Simulation summary

When an F atom (bonded to W; F-W 1.88 Å) of intact adsorbed WF6 on bare NiAl(110) surface (at a coverage of 1.08/nm²) is calculated with PBEsol ΔSCF on r2SCAN+rVV10 geometries (remark: not checked against measurements; partly dissociated, with a bond stretched by over 18%; may be in another magnetic state; at best metastable, as a reacted form is lower), the core-level F 1s binding-energy shift (relative to F bonded to W in gaseous WF6, after adding the adsorbate-free surface's work function) is -4.58 eV. We ran HSE06 ΔSCF on r2SCAN geometries on the Ga-F pair (Ga$_{Si}$–F$_{i}$) in Si (charge 0, atom: F with 1 Si at 1.66 Å and 1 Ga at 1.99 Å, part of the defect) (remark: such values missed their lab check, which had only other elements; one k-point can split like atoms by about 0.3 eV) and found that its core-level F 1s binding-energy shift (relative to interstitial F at charge +1) is -1.53 eV.